Task: estimate the rev-vdW-DF2 result for the reaction SiCl3N(C(CH3)(NCH3))(CH3)* → SiCl2N(C(CH3)(NCH3))(CH3)* + Cl* on Ru/Si-terminated CsCl-type RuSi(110) (remark: not checked against measurements; an adsorbed state has a lower form, perhaps behind a barrier; a lower, chelated state may have been missed).
Answer: reaction energy with each species adsorbed separately -1.33 eV

Q: What does r2SCAN+rVV10 give for a C atom (in CH3Ga; bonded to 3 H and Ga) of reacted GaMe3 (split into CH3Ga (on Ru), CH3 (on Ru) and CH3 (on Al and Ru)) on bare RuAl(110) (coverage 1.00 per nm²) (remark: other products may be lower)?
A: The r(C-H) is 1.09 angstrom, the r(C-Ga) is 1.95 angstrom and the height above the topmost non-hydrogen atom of the adsorbate-free surface is 3.9 angstrom.

Task: estimate the r2SCAN-D4/SMD//B3LYP-D4 with no outer waters result for the aqueous conversion of [TaO(C2H4NO2)2(OH)(H2O)] (distorted pentagonal bipyramidal, singlet, ligand bound by 2 amine N and 2 carboxyl O) to [TaO(C2H4NO2)2(OH)] (octahedral, singlet, ligand bound by 2 amine N and 2 carboxyl O) (balanced by liquid water; ligand, in any protonation state: glycinate) (remark: not checked against measurements).
Answer: standard-state Gibbs free energy change (25 °C) 14.1 kJ/mol

Task: estimate the harmonic transition-state theory on rev-vdW-DF2 result for the reaction Ru(PhEt)(chd)* + O* → Ru(chd)* + cyclo[C(CH2CH3)CH(O)CHCHCHCH]* on Ru(10-15) (PhEt: ethylbenzene, chd: 1,3-cyclohexadiene) (remark: this method missed its lab check on barriers; the saddle is only one stage's, and another may be higher; the barrier may be far too high, as the path may not begin at the reactant's lowest pose; the path may not begin at the reactant's pose; DFT didn't follow the whole path).
Answer: log10 of the reverse rate constant in s⁻¹ at 300 °C, per site at unit coverages -1.9

Q: What does r2SCAN + a Boltzmann size-effect model give for Mg2Ni3P in R-3m ((0001) top surface, current along [11-20], single crystal with fully diffuse surfaces) (remark: not checked against measurements; its bulk resistivity comes from a calculation that missed its lab check)?
A: The ρ_film (5 nm, 295 K) is 45.1 uOhm cm, the ρ_film (10 nm, 295 K) is 35.2 uOhm cm and the ρ_film (20 nm, 295 K) is 30.0 uOhm cm.

Task: estimate the LAK result for NaPt3O4 in Pm-3n (r2SCAN structure).
Answer: ballistic conductance per unit area across the (001) plane 0.248 ×10¹⁵ S/m², ballistic conductance per unit area across the (110) plane 0.323 ×10¹⁵ S/m² and ballistic conductance per unit area across the (111) plane 0.376 ×10¹⁵ S/m²

Q: What does RPBE-D3//r2SCAN+rVV10 give for Si(OEt)4 adsorbed on α-cristobalite SiO2(101) with 4.9 single silanols per nm² (associative (non-dissociative) adsorption at 0.61 nm⁻²) (remark: the same calculation in r2SCAN+rVV10 missed its lab check)?
A: The energy of adsorption, negative when adsorption is favorable is -1.18 eV.

Task: estimate the r2SCAN result for an In atom (bonded to 5 O; to 6 O without the defect; 2.64 Å from the defect) at an O vacancy holding two H (charge +2; as one H on metal and a hydroxyl; the missing O was bonded to 2 In and 2 Zn; nearest metals Zn at 1.9 Å, In at 2.2 Å, In at 2.2 Å, Zn at 2.6 Å and Zn at 3.5 Å) in amorphous In-Ga-Zn oxide (In:Ga:Zn = 2:1:1) (remark: not checked against measurements; a learned potential made the glass; without the cell's charged background, about 0.2 eV higher per unit of positive charge; with the core hole its sign may differ).
Answer: In 1s binding energy shift without final-state effects, relative to the In average in the defect-free film -0.01 eV and initial-state In 1s core-level binding energy shift relative to the same atom in the defect-free structure 0.40 eV

Task: estimate the r2SCAN+rVV10 result for wurtzite AlN with Mg on 16.7% of the cation sites and Ti on 16.7% of the cation sites ((0001) film at -1% biaxial strain, one quasi-random Al32Mg8Ti8N48 cell).
Answer: mean BEC of N perpendicular to c -2.64 e and average Born effective charge of N, ∥ c -2.80 e

Q: What does ωB97M-V//PBE0-D3(BJ) give for the gas-phase reaction GaH2(OtBu) → GaH2(OH) + Me2C=CH2 (remark: not checked against measurements)?
A: The enthalpy of activation at 298 K (one step) is 248.5 kJ/mol, the Gibbs free energy of activation at 298 K and 1 bar (one step) is 244 kJ/mol, the Gibbs free energy of activation at 500 K and 1 bar (one step) is 242 kJ/mol and the Gibbs free energy of activation at 700 K and 1 bar (one step) is 239 kJ/mol.

Q: What does LDA give for Al-doped tetragonal (P42/nmc) HfO2 with Al on 6.25% of cation sites and compensating vacancies on 1.56% of O sites (in-plane cell vectors of the polar phase's (111) plane scaled by 0% biaxial strain, own orientation of lowest energy, one special quasi-random Hf30Al2O63 cell) (remark: not checked against measurements; the tetragonal cell is distorted, and is tetragonal only on average)?
A: The shortest edge length of the pseudo-cubic unit cell is 5.002 angstrom, the length of the middle pseudocubic axis is 5.006 angstrom and the pseudocubic long-axis length is 5.136 angstrom.

Task: estimate the CCSD(T)//ωB97X-D3(BJ) result for the gas-phase dissociative electron attachment e⁻ + CMe → C⁻ + CH3 (remark: not checked against measurements).
Answer: thermochemical onset at 0 K 2.37 eV

Task: estimate the r2SCAN ΔSCF on r2SCAN+rVV10 geometries result for a surface Mo atom (bonded to 10 Mo, and to O of the adsorbate; 0.1 Å above the adsorbate-free surface's top heavy atom; one of 2 alike) beside intact adsorbed iPrOH on clean Mo(110) surface (θ = 0.89 nm⁻²).
Answer: Mo 3d5/2 BE (vs. E_F, one-point calibration to experiment) 227.81 eV, ΔBE(Mo 3d5/2) vs. the substrate peak -0.09 eV, initial-state contribution to the Mo 3d5/2 core-level shift relative to the substrate peak 0.05 eV and Mo 3d5/2 XPS shift due to final-state effects, measured from the substrate's own peak -0.14 eV

Task: estimate the r2SCAN+rVV10 result for a free-standing (101) slab of tetragonal (P42/nmc) HfO2 with 6 cation layers (indexed on a 3.6 × 3.6 × 5.2 Å cell, bare, doped with 1 Si for Hf per 45 Å² cell, dopants in the second cation layer) (remark: not checked against measurements).
Answer: average effective coordination number (ECN) of silicon atoms 4.0, average Si–ligand distance in the first coordination shell 1.680 angstrom, average Bader charge of Si 3.21 e and average change in host bond vectors far from the dopant sites 0.04 angstrom

Q: What does LAK + Boltzmann transport with a constant mean free path give for Au3Zr in Pmmn (structure optimized with r2SCAN, axes chosen so that b > c > a) (remark: the same calculation in r2SCAN missed its lab check; the mean Hall coefficient's sign depends on the scattering that is assumed; so anisotropic that a polycrystal's value can lie far from the mean)?
A: The normal Hall coefficient at 295 K (low field along a, negative for n-type conduction) is -1.09 ×10⁻¹⁰ m³/C, the weak-field ordinary Hall coefficient at 295 K with the magnetic field along the b axis is 0.385 ×10⁻¹⁰ m³/C, the low-field ordinary Hall coefficient R_H at 295 K for B ∥ c is 0.746 ×10⁻¹⁰ m³/C and the ordinary R_H at 295 K (low-field limit, directional average, negative if electron-like) is 0.014 ×10⁻¹⁰ m³/C.

Q: What does optB88-vdW//r2SCAN+rVV10 give for the reaction Ru(dmpd)2 → C14H21Ru* + H* (by C-H scission; Ru(dmpd)2 = bis(2,4-dimethylpentadienyl)ruthenium) on a-WO3 surface (4.1 OH nm⁻²) representing the native oxide of tungsten (1.46 nm² of surface per supercell) (remark: r2SCAN+rVV10 missed its lab check on barriers; a higher saddle may lie on the way; an unconfirmed saddle; one patch of a glass that a learned potential made)?
A: The ΔE‡ (from the adsorbed state) is 2.03 eV and the ΔE_TS (vs. separated reactants) is 0.68 eV.